Calculated properties

ZnAsS3 (space group C2/m, no. 12), on the lattice of ZnPS3 by r2SCAN+D3(BJ) (remark: without LO-TO splitting) => ω_max(Γ) 445 cm-1